- the aqueous cleavage of the Si-N bond of Si(NHSiH3)F2-NHSiH3 (a cluster model of silicon nitride) by H2F3⁻, 3 further explicit waters, etchant at 1 mol/L, associative path: LC-ωPBE-D3(BJ)/SMD//B3LYP-D4 (remark: this method missed its lab check; in ωB97M-V/SMD it lies below a neighboring minimum, so is no barrier from that side) fourth transition-state free energy with respect to infinitely separated reactants (2 hydrogen transfers, 25 °C) -27.9 kJ/mol
- HCOOH(a) → CHOH(a) + O(a) on Rh(111) precovered with 1.3 hexafluoroacetylacetonato ligands/nm², 1.57 nm² cell, hfac: hexafluoroacetylacetonate: r2SCAN+rVV10//rev-vdW-DF2 (remark: the same calculation in rev-vdW-DF2 missed its lab check on clean surfaces' barriers; the barrier may be too high, as the path starts above the reactants' lowest state; any barrier to entering the layer is left out; the slab's lower magnetic state isn't used) transition-state level on the energy profile, with the gas-phase reactant as zero -0.03 eV
- rhombohedral Bi2Se3 (R-3m), Mg on Bi's site, with the pure elements as reservoirs: HSE06 hybrid DFT (remark: not checked against measurements) formation energy with the Fermi level at midgap -1.59 eV, preferred defect charge q with the electron chemical potential at mid-gap -1 e, defect formation energy at the valence band maximum (q = -1) -1.17 eV
- clean (110) surface of molybdenum, O atom (bonded to C, and to 2 Mo of the surface; one of 2 alike) of intact adsorbed Cr(CO)6, θ = 0.89 nm⁻²: PBEsol ΔSCF on r2SCAN+rVV10 geometries (remark: not checked against measurements) O 1s binding energy shift relative to O bonded to C in gas-phase Cr(CO)6 (work function of the adsorbate-free surface added) -3.65 eV
- extra oxygen atom in an interstitial position near the SiO2/SiC(11-20) boundary (4H polytype), on the a-SiO2 side, 1.0 Å from interface 2, bonds to Si: 2 at charge +2, 2 at charge -2: r2SCAN meta-GGA (remark: one site in one model; shallow levels aren't counted; includes a wider rearrangement of the stack; its rebonding leaves an atom further out short of a bond; the defect moves or rebonds away from this site; its depth differs with its charge) favored charge state with the Fermi energy at the 4H-SiC VBM 2 e, stable charge q for a Fermi energy at the 4H-SiC conduction-band edge -2 e
- AlN in the NaCl (B1) structure containing 12.5% gallium and 12.5% lutetium on the metal sites, fully relaxed Al36Ga6Lu6N48 supercell, one special quasi-random structure: r2SCAN+rVV10 N effective coordination number 5.7, average first-shell bond length of N 2.070 angstrom
- W_i in amorphous HfAl2O5, charge +2, Fermi level at the gap centre, ⟨lowest-energy site⟩ averaged over the simulation cells: HSE06 on r2SCAN geometries (remark: not checked against measurements; a learned potential made the glass) solution energy relative to a free tungsten atom -4.71 eV
- CO adsorbed on Pt(111)-(2×2)-O with 0.25 ML O in fcc hollows, molecularly adsorbed at 0.94 per nm²: RPBE (remark: at best metastable, as a reacted form is lower in r2SCAN+rVV10; a bond of the surface opens) d_min(C_ads-O_surf) 1.29 angstrom
- bare MgO(100), F atom (bonded to Mg of the surface; one of 2 alike) of reacted NF3 (split into FN (on Mg and O) and 2 × F (on Mg)), coverage 0.71 per nm²: r2SCAN+rVV10 (remark: other products may be lower) F–Mg bond length to the surface 1.90 angstrom, z − z(top heavy atom of the adsorbate-free surface) 2.1 angstrom
- Ge(100)-(2×1), with one SH and one H on each dimer, and every SH on the same side of the row, band of the rock of CH3 bonded to N (mixed with the antisymmetric deformation of CH3 bonded to N; the highest in wavenumber of 3 such; 3 modes per cell) at the reacting site after the step S-H* + Hf(NMe2)4 → S-Hf(NMe2)3* + HNMe2, 1.3 nm² cell: GGA-PBEsol (remark: not checked against measurements; the product may have lower forms) infrared intensity per cell for polarization perpendicular to the surface 19 km/mol
- a-InZnO (In:Zn = 1:2), O atom (bonded to 2 In and 1 Zn; 2.78 Å from the defect) at an O vacancy (charge 0; the missing O was bonded to 2 In and 1 Zn; nearest metals Zn at 1.6 Å, In at 1.7 Å, In at 1.8 Å, In at 3.3 Å and Zn at 3.6 Å): LAK on r2SCAN geometries (remark: such values missed their lab check; a learned potential made the glass) ¹⁷O quadrupole coupling constant (C_Q) 5.28 MHz
- monoclinic O2Zr, Sc replacing Zr adjacent to an O vacancy (Sc(Zr)–V(O)), charge 0, spin 1/2, on the O site with 3 Zr at a mean 2.09 Å, about C1 symmetry, nucleus: Zr with 6 O at 2.04 to 2.26 Å, 3.45 Å from the atom with the most spin: HSE06 hybrid DFT integrated spin magnetization in the atom's Voronoi volume 0.233 electrons, s-projected spin magnetization within the atom's PAW sphere 0.018 electrons, integrated p spin density inside the atomic PAW sphere 0.005 electrons, atomic d spin population ρ_d (PAW sphere) 0.098 electrons, f-projected spin magnetization within the atom's PAW sphere 0.001 electrons
- a-InGaO (In:Ga = 3:1), O atom (of a hydroxyl; neighbours Ga at 2.00 Å (which has 6 O), In at 2.14 Å (6 O); H at 0.979 Å; 0.98 Å from the defect) at interstitial H (charge +1; as a hydroxyl; nearest metals Ga at 2.5 Å, In at 2.5 Å, Ga at 2.7 Å, In at 2.7 Å and Ga at 3.0 Å), broadening width 1 eV, energies corrected to reproduce the experimental peak in ZnO: r2SCAN with a full core hole (remark: not checked against measurements; a learned potential made the glass; includes a lasting rearrangement of the glass) O K-edge σ_abs at peak 1 of 2 1.37 Mb, peak absorption cross section at the oxygen K edge (2nd peak out of 2) 1.31 Mb
- Si–Si bond oxidation in Si(OH)3-SiH2F (Si cluster model) by aqueous HO2⁻, 3 additional explicit water molecules, 1 M etchant, stepwise oxidation: ωB97M-V/C-PCM//B3LYP-D4 (remark: this method missed its lab check) ΔG of the reactant complex vs. separated reactants (25 °C) -21.9 kJ/mol, ΔG at 25 °C from the separated reactants to the first transition state (Si–O bond formation with hydrogen transfer) -15.2 kJ/mol, Gibbs energy of the uncleaved intermediate referenced to infinitely separated reactants at 25 °C -50.9 kJ/mol, ΔG(TS2) vs. separated reactants (Si–O forming, Si–Si and O–O breaking, 3 H transfers, 25 °C) -16.8 kJ/mol, ΔG_PC relative to isolated reactants (T = 25 °C) -625.8 kJ/mol
- cubic AsGa, vanadium replacing Ga, charge -1, spin 3/2, about C3v symmetry, nucleus: As with 3 Ga at 2.42 Å and 1 V at 2.50 Å, 2.5 Å from the atom with the most spin: r2SCAN on HSE06 geometries (remark: the isotropic part lacks core polarization; in a test radical the isotropic part was over 25% off the all-electron value) ⁷⁵As isotropic hfcc -25.6 MHz, axial hyperfine interaction parameter b for ⁷⁵As (where A∥ = a + 2b) -3.31 MHz
- a-InGaO (In:Ga = 1:5), Ga atom (bonded to 4 O at 1.82 to 1.86 Å), sample 6, generated by quenching, no defect introduced: LAK on r2SCAN geometries (remark: such values missed their lab check; a learned potential made the glass) quadrupole interaction constant C_Q of the ⁷¹Ga nucleus 11.3 MHz
- gaseous In(OH2), name: aquaindium: G0W0@ωB97X-D3(BJ)//ωB97X-D3(BJ) (remark: not checked against measurements) binding energy of occupied level 7 counted down from the HOMO, degenerate levels counted once 23.5 eV, binding energy of occupied level 8 counted down from the HOMO, degenerate levels counted once 23.7 eV, binding energy of occupied level 9 counted down from the HOMO, degenerate levels counted once 33.5 eV
- monoclinic (P21/c) Hf0.5Zr0.5O2 with Y on 3.12% of the cation sites and F on 1.56% of the anion sites, stress-free, one quasi-random Zr16Hf15YO63F cell: HSE06 hybrid DFT (remark: not checked against measurements) ⟨ε_∞⟩ 4.35
- α-NbO2 (I41/a), C on O's site, on the 16f site with 3 Nb neighbours at a mean 2.04 Å: HSE06 hybrid DFT (remark: a lower state may be missing; a charge may not be stable) ZPL (h⁺ capture at q = -1) 0.99 eV, Franck–Condon relaxation energy on hole trapping by the -1 charge state 0.60 eV, mean phonon energy of the q → q + 1 hole-capture transition with q = -1 63 meV, lower bound on the HR factor for hole capture at charge -1 9.6, classical energy barrier for hole capture by multiphonon emission at charge -1 0.06 eV
- clean (0001) surface of cobalt, N atom (in NH2; bonded to 2 H, and to 2 Co of the surface) of the adsorbed product of the step NH3 → NH2* + H* (NH3 dissociates at a bond to H), θ = 1.19 nm⁻²: RPBE ΔSCF on r2SCAN+rVV10 geometries (remark: the product may have lower forms) binding energy of the N 1s photoemission line (zero at the Fermi level, calibrated using one measured line) 397.73 eV
- lone calcium adatom on suspended monolayer 1H-WSe2 with one W vacancy and its entire first Se coordination shell of six atoms also vacant, landing site, 74 atoms in the sheet supercell: HSE06+rVV10 on r2SCAN+rVV10 geometries highest occupied molecular orbital (HOMO) energy with respect to the vacuum on the atom's side of the sheet -5.31 eV, E_LUMO − E_vac (atom side) -4.73 eV
- Me-amd adsorbed on Al/Cu-terminated η2-CuAl(001) (axes b < c < a), Me-amd: N,N'-dimethylacetamidinate: RPBE//rev-vdW-DF2 (remark: the same calculation in rev-vdW-DF2 missed its lab check) formation energy relative to CH4(g), NH3(g) and H2(g) 3.91 eV
- cubic AlP (F-43m), interstitial F at the core of the 30° Shockley partial dislocation with Al core atoms, Burgers vector 1/6⟨112⟩, line along ⟨110⟩, glide plane (111), core structure: glide set, with its core atoms paired along the line, one defect per 15.5 Å of line: r2SCAN meta-GGA (remark: this method missed its lab check in Si; includes the potential of a charged line, which depends on the cell) binding energy to the dislocation in charge state -1 (positive = attractive) 0.21 eV
- the reaction SiFI* → SiI* + F* on Mo/Si-terminated tetragonal MoSi2(110): harmonic transition-state theory on rev-vdW-DF2 (remark: this method missed its lab check on barriers; only an estimate, as no saddle converged) lg(k_fwd/s⁻¹) at 200 °C 2.3, lg(k_fwd/s⁻¹) at 300 °C 4.1, lg(k_fwd/s⁻¹) at 400 °C 5.4, log10(k_rev/s⁻¹) at 300 °C, per site at unit coverages 6.2
- dissociative electron attachment to gas-phase ScCl3(PH3) giving ScCl2(PH3)⁻ (a weakly bound complex of fragments) + Cl: ωB97M-V//ωB97X-D3(BJ) (remark: not checked against measurements) reaction threshold energy from thermochemistry at 0 K 4.35 eV
- HfB2 (P6/mmm), C migration by the interstitial mechanism, in the fastest direction, within the (001) plane, under 1 bar each of CH4 and H2, as if the solution stayed dilute and no compound formed: r2SCAN+rVV10 + harmonic transition-state theory on rescaled r2SCAN geometries and vibrations (remark: not checked against measurements) log10 P (permeability in atoms/m/s, T = 100 °C) -73.7, log10 P (permeability in atoms/m/s, T = 400 °C) -28.5, log10 P (permeability in atoms/m/s, T = 800 °C) -7.3
- C (Fd-3m), B on C's site next to N on C's site, charge -1, Cs symmetry: RPBE at r2SCAN's lattice mean separation of the defect's nitrogen atom from 2 neighbouring carbon atoms 1.455 angstrom, boron–nitrogen bond distance in the defect center 1.519 angstrom
- hydroxylated monoclinic HfO2(-111), with 2.3 terminal OH and 2.3 bridging OH per nm², band of the rock of CH2 bonded to Al and C (mixed with the Al-O stretch of OH bonded to Al and Hf; bend of OH bonded to Al and Hf; the higher in wavenumber of 2 such; one mode per cell) at the reacting site after the step O-H* + AlEt3 → O-AlEt2* + C2H6, 1.3 nm² cell: GGA-PBEsol (remark: not checked against measurements; the product may have lower forms; rough, from few k-points) IR band intensity per simulation cell (sum over both field directions parallel to the surface) 85 km/mol
- cubic ordered Ga0.875Al0.125As (F-43m), Cu replacing Ga (Cu(Ga)), ordered compound, not a random alloy, Wyckoff site 4a, 4 × As at d_avg = 2.46 Å: HSE06 hybrid DFT (remark: this charge state isn't settled) nearest-neighbour Cu–As distance, charge state +1 2.35 angstrom, off-centre displacement of the Cu atom at charge +1 0.01 angstrom
- dissociation of adsorbed Si2Cl6 into adsorbed SiCl2SiCl3 and adsorbed Cl on the Si-terminated (021) surface of ZrSi2 (c < a < b setting): harmonic transition-state theory on rev-vdW-DF2 (remark: this method missed its lab check on barriers; an adsorbed state has a lower form, perhaps behind a barrier; DFT didn't follow the whole path) lg(k_fwd/s⁻¹) at 200 °C 10.1, lg(k_fwd/s⁻¹) at 300 °C 10.4, lg(k_fwd/s⁻¹) at 400 °C 10.6
- V-doped 2H-WSe2 (P63/mmc) with 4.17% of W sites substituted (6.7×10²⁰ cm⁻³), bulk layered host at its undoped r2SCAN+rVV10 lattice constants, regularly spaced neutral dopants, without spin-orbit effects: LAK on r2SCAN+rVV10 geometries (remark: not checked against measurements) band velocity renormalization v/v_undoped at the Fermi surface (corrected for Brillouin-zone folding) 0.93, retained spectral weight (unfolded band, Fermi surface) 81 %, site-projected band weight on V (Fermi surface) 14 %, replaced-atom character of the undoped band at the Fermi surface 3.1 %
- HfO2 in the polar orthorhombic Pca2_1 structure with Sr replacing 3.12% of the cations and O vacancies on 1.56% (compensating) and 1.56% (uncompensated) of the O sites, fully relaxed, one Hf31SrO62 SQS, uniform shift-across (SA) switching path through Pbcm, O passing through the cation planes: DFT-LDA (remark: the same calculation in r2SCAN+rVV10 missed its lab check; real films switch at far lower fields) intrinsic coercive field from the maximum slope of the switching path, forward 18.8 MV/cm, intrinsic coercive field for backward switching, from the steepest slope of the energy path 18.7 MV/cm